Task: estimate the r2SCAN on r2SCAN+rVV10 geometries result for a freestanding (100)-oriented ZrO2 thin film 6 cation layers thick, cut from the ferroelectric orthorhombic Pca2_1 phase (polar axis c, in-plane lattice relaxed, with areas as cut, bare) (remark: not checked against measurements; the film left that phase as it relaxed, and what it became depends on the search).
Answer: slab energy in excess of the bulk crystal divided by the total area of both surfaces 0.986 J/m2 and E − E(bulk monoclinic P21/c) 314.0 meV per cation

Q: What does PBEsol on r2SCAN+rVV10 geometries give for a P-3m1 hexagonal La2O3 (0001) film, free-standing, 4 cation layers (indexed on a 3.9 × 3.9 × 6.1 Å cell, 2×2 cell, with 3 HF taken up on each face per 53 Å² cell) (remark: not checked against measurements; the film left that phase as it relaxed, and what it became depends on the search; the phase may yet survive in DFT)?
A: The slab energy in excess of the bulk crystal and free HF at 0 K, divided by the total area of both surfaces is -1.040 J/m2, the excess energy over bulk hexagonal (P-3m1) and gas-phase HF at 0 K is -433.6 meV per cation and the E_ads per HF on the clean slab (negative if exothermic) is -2.039 eV.

Q: What does r2SCAN on r2SCAN+rVV10 geometries give for a free-standing HfO2 slab (parent phase: tetragonal P42/nmc, orientation: (001), cation layers: 6) (indexed on a 3.6 × 3.6 × 5.2 Å cell, with 1 × (O replaced by 2 F) on each face per 25 Å² cell) (remark: not checked against measurements; the film left that phase as it relaxed, and what it became depends on the search)?
A: The area-normalized excess energy ΔE/2A (average of both faces, relative to the crystal and free HF and H2O at 0 K) is -0.443 J/m2 and the formation energy relative to bulk monoclinic P21/c and gas-phase HF and H2O at 0 K is 30.5 meV per cation.